- Sr₃BPO₃ (No. 194), on the lattice of Ba3BPO3: PBEsol average nearest-neighbour interatomic distance 2.107 Å, average distance from the Sr site to its first coordination shell 2.663 Å
- KFe₂Sb₂ (No. 139), on the lattice of KFe2As2: PBEsol average nearest-neighbour interatomic distance 2.615 Å, average Sb-site bond length (4 nearest neighbors) 2.474 Å
- MoSTe, sheet: PBE average nearest-neighbour interatomic distance 2.530 Å, thickness excluding van der Waals radii 3.374 Å, lattice parameter along the a axis 3.362 Å, average Mo-site bond length (3 nearest neighbors) 2.438 Å
- GeSe, sheet, -1% biaxial strain in its plane: PBE average nearest-neighbour interatomic distance 2.552 Å, thickness excluding van der Waals radii 1.461 Å, shortest Ge–neighbor distance in the first coordination shell 2.552 Å, longest Ge bond length in the first coordination shell 2.552 Å